When O_{i} in In5NiEu in No. 123 is calculated with r²SCAN, the binding energy (BE) of one additional O atom is 2.18 eV, the relaxation volume of one O interstitial is 14.5 Å³ and the total magnetic moment of the cell with one extra O atom relative to the pristine cell is 0.00 μB.
When O_{i} in Pt2Si in No. 139 is calculated with r²SCAN, the binding energy (BE) of one additional O atom is -0.73 eV, the relaxation volume of one O interstitial is 10.0 Å³ and the total magnetic moment of the cell with one extra O atom relative to the pristine cell is 0.00 μB.
When O_{i} in Al5Ti3 in No. 47 is calculated with r²SCAN, the binding energy (BE) of one additional O atom is 3.63 eV, the relaxation volume of one O interstitial is 5.6 Å³ and the total magnetic moment of the cell with one extra O atom relative to the pristine cell is 0.00 μB.
When O_{i} in Ru3Mo in No. 187 is calculated with revTPSS, the binding energy (BE) of one additional O atom is 0.42 eV, the relaxation volume of one O interstitial is 7.5 Å³ and the total magnetic moment of the cell with one extra O atom relative to the pristine cell is 0.00 μB.
We ran r²SCAN on interstitial O in HfZr5N4 in C2/m and found that its binding energy (BE) of one additional O atom is 5.42 eV, its relaxation volume of one O interstitial is -2.0 Å³ and its total magnetic moment of the cell with one extra O atom relative to the pristine cell is 0.00 μB.
When O_{i} in Pd5Sr2Li5 in No. 47 is calculated with MS2, the binding energy (BE) of one additional O atom is 4.76 eV, the relaxation volume of one O interstitial is 4.1 Å³ and the total magnetic moment of the cell with one extra O atom relative to the pristine cell is 0.00 μB.
When O_{i} in GaV3C2 in No. 194 is calculated with r²SCAN, the binding energy (BE) of one additional O atom is 1.77 eV, the relaxation volume of one O interstitial is 5.7 Å³ and the total magnetic moment of the cell with one extra O atom relative to the pristine cell is 0.00 μB.
When O_{i} in Co2As2O5 in No. 2 is calculated with r²SCAN+U, the binding energy (BE) of one additional O atom is 1.40 eV, the relaxation volume of one O interstitial is 5.1 Å³, the total magnetic moment of the cell with one extra O atom relative to the pristine cell is 0.00 μB and the abs(ΔV) for one added O atom is 5.1 Å³.
We ran r²SCAN on interstitial O in Ca5Ni2Sb in I4/mcm and found that its binding energy (BE) of one additional O atom is 5.50 eV, its relaxation volume of one O interstitial is -6.1 Å³ and its total magnetic moment of the cell with one extra O atom relative to the pristine cell is 0.60 μB.
We ran r²SCAN on O_{i} in AlY3N in No. 221 and found that its binding energy (BE) of one additional O atom is 4.54 eV, its relaxation volume of one O interstitial is 2.7 Å³ and its total magnetic moment of the cell with one extra O atom relative to the pristine cell is 0.00 μB.
We ran r²SCAN on O_{i} in AlFe5Si4 in No. 123 and found that its binding energy (BE) of one additional O atom is 0.27 eV, its relaxation volume of one O interstitial is 7.9 Å³ and its total magnetic moment of the cell with one extra O atom relative to the pristine cell is 0.74 μB.
We ran revTPSS on O_{i} in YSi3 in No. 139 and found that its binding energy (BE) of one additional O atom is 3.15 eV, its relaxation volume of one O interstitial is 11.4 Å³ and its total magnetic moment of the cell with one extra O atom relative to the pristine cell is 0.00 μB.
We ran r²SCAN on interstitial O in columbite-type MgV2O6 in Pbcn and found that its binding energy (BE) of one additional O atom is -2.24 eV, its relaxation volume of one O interstitial is 8.3 Å³ and its total magnetic moment of the cell with one extra O atom relative to the pristine cell is 0.00 μB.
When O_{i} in monoclinic Ga2S3 in No. 9 is calculated with r²SCAN, the binding energy (BE) of one additional O atom is 0.41 eV, the relaxation volume of one O interstitial is 15.5 Å³ and the total magnetic moment of the cell with one extra O atom relative to the pristine cell is 0.00 μB.
We ran LDA on O_{i} in Mg5SrGe2 in No. 71 and found that its binding energy (BE) of one additional O atom is 5.02 eV, its relaxation volume of one O interstitial is 6.3 Å³ and its total magnetic moment of the cell with one extra O atom relative to the pristine cell is 0.00 μB.
We ran r²SCAN on O_{i} in V4Ta11 in No. 136 and found that its binding energy (BE) of one additional O atom is 3.73 eV, its relaxation volume of one O interstitial is 7.0 Å³ and its total magnetic moment of the cell with one extra O atom relative to the pristine cell is 0.00 μB.
We ran r²SCAN on interstitial O in Ti2NbGe2 in P4/mbm and found that its binding energy (BE) of one additional O atom is 3.27 eV, its relaxation volume of one O interstitial is 6.9 Å³ and its total magnetic moment of the cell with one extra O atom relative to the pristine cell is 0.00 μB.
When interstitial O in Zr4AlN2 in Cmcm is calculated with r²SCAN, the binding energy (BE) of one additional O atom is 4.06 eV, the relaxation volume of one O interstitial is 1.4 Å³ and the total magnetic moment of the cell with one extra O atom relative to the pristine cell is 0.00 μB.
We ran r²SCAN on O_{i} in β-BaB4O7 and found that its binding energy (BE) of one additional O atom is -2.34 eV, its relaxation volume of one O interstitial is 14.0 Å³ and its total magnetic moment of the cell with one extra O atom relative to the pristine cell is 0.00 μB.
When O_{i} in Fe11O12 in No. 2 is calculated with r²SCAN+U, the binding energy (BE) of one additional O atom is -0.54 eV, the relaxation volume of one O interstitial is 22.4 Å³ and the total magnetic moment of the cell with one extra O atom relative to the pristine cell is 0.00 μB.
When O_{i} in SnAg5Mg2 in No. 55 is calculated with r²SCAN, the binding energy (BE) of one additional O atom is 2.36 eV, the relaxation volume of one O interstitial is 9.7 Å³ and the total magnetic moment of the cell with one extra O atom relative to the pristine cell is 0.00 μB.
We ran r²SCAN on interstitial O in MgZr2N3 in Pnma and found that its binding energy (BE) of one additional O atom is 0.28 eV, its relaxation volume of one O interstitial is 12.0 Å³ and its total magnetic moment of the cell with one extra O atom relative to the pristine cell is 0.00 μB.
When O_{i} in GaCo5 in No. 12 is calculated with r²SCAN, the binding energy (BE) of one additional O atom is 0.49 eV, the relaxation volume of one O interstitial is 9.1 Å³ and the total magnetic moment of the cell with one extra O atom relative to the pristine cell is -0.01 μB.
When O_{i} in CoFe6Si in No. 123 is calculated with r²SCAN, the binding energy (BE) of one additional O atom is 0.17 eV, the relaxation volume of one O interstitial is 13.3 Å³ and the total magnetic moment of the cell with one extra O atom relative to the pristine cell is 1.79 μB.
We ran r²SCAN on interstitial O in CaCu6O8 in Fm-3m and found that its binding energy (BE) of one additional O atom is -0.86 eV, its relaxation volume of one O interstitial is -2.8 Å³, its total magnetic moment of the cell with one extra O atom relative to the pristine cell is -1.88 μB and its abs(ΔV) for one added O atom is 2.85 Å³.
We ran r²SCAN on O_{i} in Mg4Bi2O9 in No. 165 and found that its binding energy (BE) of one additional O atom is -1.89 eV, its relaxation volume of one O interstitial is 7.6 Å³ and its total magnetic moment of the cell with one extra O atom relative to the pristine cell is 0.00 μB.
We ran r²SCAN on O_{i} in Sn2Nb3TiC2 in No. 156 and found that its binding energy (BE) of one additional O atom is 2.25 eV, its relaxation volume of one O interstitial is 12.2 Å³ and its total magnetic moment of the cell with one extra O atom relative to the pristine cell is 0.00 μB.
We ran r²SCAN on O_{i} in GaSc3N in No. 221 and found that its binding energy (BE) of one additional O atom is 3.93 eV, its relaxation volume of one O interstitial is 5.0 Å³ and its total magnetic moment of the cell with one extra O atom relative to the pristine cell is 0.00 μB.
When O_{i} in Sr6CaHfB6O18 in No. 148 is calculated with r²SCAN, the binding energy (BE) of one additional O atom is -1.19 eV, the relaxation volume of one O interstitial is 13.4 Å³ and the total magnetic moment of the cell with one extra O atom relative to the pristine cell is 0.00 μB.
When O_{i} in Ir2RbSb2 in No. 139 is calculated with r²SCAN+rVV10, the binding energy (BE) of one additional O atom is 2.12 eV, the relaxation volume of one O interstitial is 16.7 Å³ and the total magnetic moment of the cell with one extra O atom relative to the pristine cell is 0.00 μB.
We ran r²SCAN+U on interstitial O in Bi2NiO6 in P42/mnm (remark: may include the filling of a band) and found that its binding energy (BE) of one additional O atom is -1.78 eV.
We ran r²SCAN+rVV10 on O_{i} in Zn2CdMgSe4 in No. 121 and found that its binding energy (BE) of one additional O atom is 0.45 eV, its relaxation volume of one O interstitial is 7.9 Å³ and its total magnetic moment of the cell with one extra O atom relative to the pristine cell is 0.00 μB.